First-principles data

(0001) Zn3Zr surface (space group P63/mmc), film 6.5 angstroms in thickness | DFT (PBEsol) (remark: doubtful) | density of states within about 0.2 eV of the Fermi level 0.660 states/eV per atom
AlN (aluminum nitride) (space group Fm-3m), substitutional chromium on the aluminum site, substituted fraction x = 1/27 | RS-DDH | calculated widest gap near the Fermi level 5.072 eV | calculated gap between filled and empty levels 5.072 eV | net spin moment of the cell 3 μB | largest spin moment on one atom 2.581 μB; vs experimental value: undoped AlN (2H, P63mc): band gap = 6.2 eV (direct)
GaZnAg, (11-20) surface slab, ~9 Å thick, outermost Ag replaced by Au | hybrid DFT (HSE06) | calculated band gap 0.00 eV
RuO3 (space group P6322), (11-20) surface, 7.1 Å film | DFT (PBEsol) | surface energy 0.76 J/m2